IrAl (space group Pm-3m, no. 221), free-standing wire, 1.53 nm across and running along [110],, 58 atoms per unit cell, composition Al29Ir29, T = 300 K, transport along the wire axis by r2SCAN (remark: not checked against measurements; magnetic here, unlike the bulk, perhaps spuriously; functionals differ widely on its moments; its moments gain little, and may vanish with more k-points; the k-mesh may miscount a channel) => ballistic conductance 10.2 G₀, ballistic conductance per cross-sectional area 0.429 ×10¹⁵ S/m², ratio to the bulk's ballistic conductance per area 1.40, ratio to the bulk's conductivity (at the same constant relaxation time) 0.596, share of the ballistic conductance in the majority spin channel 42 %
CuAl2 (space group I4/mcm), free-standing 0.8 nm diameter [110] nanowire, 30 atoms per repeat, as Al20Cu10, 300 K, current along the wire by RPBE on rescaled r2SCAN geometries (remark: not checked against measurements) => ballistic conductance (Fermi level shifted by -0.2 eV) 3.58 G₀, ballistic conductance (Fermi level shifted by -0.1 eV) 4.72 G₀, ballistic conductance (Fermi level shifted by +0.1 eV) 3.07 G₀, ballistic conductance (Fermi level shifted by +0.2 eV) 3.11 G₀
Mo (space group Im-3m), free-standing 0.47 nm diameter [111] nanowire, 3 atoms per repeat, 300 K, current along the wire by PBEsol on rescaled r2SCAN geometries (remark: not checked against measurements; the relaxation wasn't fully converged; functionals differ widely on its moments) => ballistic conductance 6.98 G₀, ballistic conductance per cross-sectional area 3.19 ×10¹⁵ S/m², ratio to the bulk's ballistic conductance per area 2.47, ratio to the bulk's conductivity (at the same constant relaxation time) 1.54
Nb (space group Im-3m, no. 229), free-standing wire, 1.09 nm across and running along [110],, longitudinal transport at 300 K, 24 atoms per period by r2SCAN (remark: not checked against measurements; magnetic here, unlike the bulk, perhaps spuriously; functionals differ widely on its moments; the k-mesh may miscount a channel) => ballistic conductance 7.63 G₀, ballistic conductance per cross-sectional area 0.632 ×10¹⁵ S/m², ratio to the bulk's ballistic conductance per area 0.342, ratio to the bulk's conductivity (at the same constant relaxation time) 0.163, share of the ballistic conductance in the better-conducting spin channel 50 %
NbAs (space group I4_1md, no. 109), free-standing wire, 1.02 nm across and running along [100],, 16 atoms per unit cell, composition Nb8As8, T = 300 K, transport along the wire axis by RPBE on rescaled r2SCAN geometries (remark: not checked against measurements; partly reconstructed from the ideal cut) => ballistic conductance 2.54 G₀, ballistic conductance per cross-sectional area 0.238 ×10¹⁵ S/m², ratio to the bulk's ballistic conductance per area 4.44, ratio to the bulk's conductivity (at the same constant relaxation time) 1.82, share of the ballistic conductance in the majority spin channel 52 %
Al (space group Fm-3m), free-standing 1.03 nm diameter [100] nanowire, 21 atoms per repeat, 300 K, current along the wire by PBEsol on rescaled r2SCAN geometries (remark: not checked against measurements) => ballistic conductance 15.8 G₀, ballistic conductance per cross-sectional area 1.45 ×10¹⁵ S/m², ratio to the bulk's ballistic conductance per area 0.936, ratio to the bulk's conductivity (at the same constant relaxation time) 0.711
Ta (space group Im-3m), free-standing 0.65 nm diameter [100] nanowire, 6 atoms per repeat, 300 K, current along the wire by PBEsol on rescaled r2SCAN geometries (remark: not checked against measurements) => ballistic conductance (Fermi level shifted by -0.2 eV) 6.52 G₀, ballistic conductance (Fermi level shifted by -0.1 eV) 7.02 G₀, ballistic conductance (Fermi level shifted by +0.1 eV) 8.01 G₀, ballistic conductance (Fermi level shifted by +0.2 eV) 9.33 G₀
Au (space group Fm-3m), free-standing 1.07 nm diameter [100] nanowire, 21 atoms per repeat, 300 K, current along the wire by r2SCAN (remark: not checked against measurements) => ballistic conductance 10.9 G₀, ballistic conductance per cross-sectional area 0.944 ×10¹⁵ S/m², ratio to the bulk's ballistic conductance per area 1.09, ratio to the bulk's conductivity (at the same constant relaxation time) 0.923